Ir(CO)* → Ir* + CO* on the Ir(100) surface by rev-vdW-DF2 (remark: this method missed its lab check) -> activation energy (E_a) relative to the adsorbed reactant state 0.49 eV
the reaction Mo(cyclo[CCHCHCHCH])(CO)2(NO)* → Mo(CO)2(NO)* + cyclo[CCHCHCHCH]* on Mo(110) by r²SCAN+rVV10//rev-vdW-DF2 (remark: the same calculation in rev-vdW-DF2 missed its lab check; a ligand is bound by another atom than usual; an adsorbate's ring lies on the surface, and has nearly left its metal; the barrier may be far too high, as the path may not begin at the reactant's lowest pose) -> activation energy (E_a) relative to the adsorbed reactant state 1.42 eV
surface reaction CH3CH(CH3)OH* → CH3C(CH3)OH* + H* on the (111) face of rhodium at an initial methylcyclopentadienyl (MeCp) coverage of 1.9 nm⁻², surface cell area 1.57 nm² by optB88-vdW//rev-vdW-DF2 (remark: the same calculation in rev-vdW-DF2 missed its lab check on clean surfaces' barriers) -> activation energy (E_a) relative to the adsorbed reactant state 0.89 eV
reaction SiH3CH3* → CH3* + SiH3* on Co/Si-terminated CoSi(100) precovered with 6.8 CH3 per nm², surface cell area 1.17 nm² by r²SCAN+rVV10//rev-vdW-DF2 (remark: the same calculation in rev-vdW-DF2 missed its lab check on clean surfaces' barriers; the layer rearranges into a higher form than its reference, and a lower one may exist; the slab's lower magnetic state isn't used) -> activation energy (E_a) relative to the adsorbed reactant state 1.51 eV, E_a,rev (from separately adsorbed products) 0.91 eV, saddle-point energy with respect to the gaseous reactant 0.93 eV
H transfer to the surface (Ti(CH3)Cl3* → Ti(CH2)Cl3* + H*) on the Si-terminated C54-TiSi2(111) slab with a preadsorbed Si adlayer of 8.8 atoms nm⁻², surface cell area 1.36 nm² by RPBE//rev-vdW-DF2 (remark: only an estimate, as no saddle converged; the reactant is unbound in this method, so this means little) -> activation energy (E_a) relative to the adsorbed reactant state 0.89 eV
reaction Co(EtCp)2* → Co(EtCp)* + (EtCp)* on Si-terminated CoSi2(111) precovered with 4.7 I per nm², surface cell area 1.49 nm² by r²SCAN+rVV10//rev-vdW-DF2 (remark: the same calculation in rev-vdW-DF2 missed its lab check on clean surfaces' barriers; includes a transfer of charge that depends on the cell, and is probably overstated; DFT didn't follow the whole path) -> activation energy (E_a) relative to the adsorbed reactant state 2.10 eV
SiH4(ads) → SiH3(ads) + H(ads) on Ru(0001) at a F precoverage of 11.8 nm⁻², surface cell area 1.02 nm² by r²SCAN+rVV10//rev-vdW-DF2 (remark: the same calculation in rev-vdW-DF2 missed its lab check on clean surfaces' barriers; the barrier may be too high, as the path starts above the reactants' lowest state; the layer rearranges into a higher form than its reference, and a lower one may exist; a lower path, on which other bonds change too, may exist; the barrier may be too low, as DFT didn't follow the whole path) -> activation energy (E_a) relative to the adsorbed reactant state 0.75 eV
CNH2* → NH2* + C* on Pt(111) by rev-vdW-DF2 (remark: this method missed its lab check) -> activation energy (E_a) relative to the adsorbed reactant state 2.07 eV
NH3* → NH2* + H* on the Si-terminated Mo5Si3(110) surface by r²SCAN+rVV10//rev-vdW-DF2 (remark: the same calculation in rev-vdW-DF2 missed its lab check) -> activation energy (E_a) relative to the adsorbed reactant state 0.93 eV, saddle-point energy with respect to the gaseous reactant -0.08 eV
reaction Ni(tmeda)Cl2* → Ni(tmeda)Cl* + Cl* on Ni/Si-terminated NiSi(111) precovered with 2.6 H per nm², 1.54 nm² cell, tmeda: tetramethylethylenediamine by optB88-vdW//rev-vdW-DF2 (remark: the same calculation in rev-vdW-DF2 missed its lab check on clean surfaces' barriers; an adsorbed state may be short-lived) -> activation energy (E_a) relative to the adsorbed reactant state 0.15 eV
reaction Al(CH3)2Cl* → Al(CH3)Cl* + CH3* on Al-terminated RuAl(100) precovered with 2.5 Me-amd per nm², 1.61 nm² cell, Me-amd: N,N'-dimethylacetamidinate by r²SCAN+rVV10//rev-vdW-DF2 (remark: the same calculation in rev-vdW-DF2 missed its lab check on clean surfaces' barriers; the layer rearranges into a higher form than its reference, and a lower one may exist) -> activation energy (E_a) relative to the adsorbed reactant state 1.05 eV
the reaction Pt(CO)* → Pt* + CO* on Si-terminated PtSi(011) (axes b < a < c) precovered with 15.8 Si per nm², 1.58 nm² cell by rev-vdW-DF2 (remark: this method missed its lab check on clean surfaces' barriers; the surface itself rearranges; the search may have missed a lower arrangement of the layer) -> activation energy (E_a) relative to the adsorbed reactant state 1.36 eV, E_a,rev (from separately adsorbed products) 0.81 eV
surface reaction SiFI2_ads → SiFI_ads + I_ads on tetragonal MoSi2(110) terminated by both Mo and Si atoms by r²SCAN+rVV10//rev-vdW-DF2 (remark: the same calculation in rev-vdW-DF2 missed its lab check; the top lies below the separated reactants or products) -> activation energy (E_a) relative to the adsorbed reactant state 0.18 eV
Si3H8* → SiH3SiH2* + SiH3* step on Si-terminated Mo3Si(110) already holding 3.0 CO* per nm², surface cell area 1.35 nm² by r²SCAN+rVV10//rev-vdW-DF2 (remark: the same calculation in rev-vdW-DF2 missed its lab check on clean surfaces' barriers; it may split as it lands) -> activation energy (E_a) relative to the adsorbed reactant state 0.46 eV
the reaction [CH3][N]1[SiH]2[N]([CH3])[C]12[CH3]* → cyclo[C(CH3)(NCH3)N(CH3)SiH]* on Ni(111) by rev-vdW-DF2 (remark: this method missed its lab check; it probably has a faster way to split; only an estimate, as no saddle converged; the top lies below the separated reactants or products) -> activation energy (E_a) relative to the adsorbed reactant state 0.77 eV, saddle-point energy with respect to the gaseous reactant -2.84 eV
the reaction SiH2Cl2* → SiHCl2* + H* on Ru/Si-terminated CsCl-type RuSi(110) precovered with 3.1 PF3 per nm², 0.97 nm² cell by RPBE//rev-vdW-DF2 (remark: it may split as it lands) -> activation energy (E_a) relative to the adsorbed reactant state 0.24 eV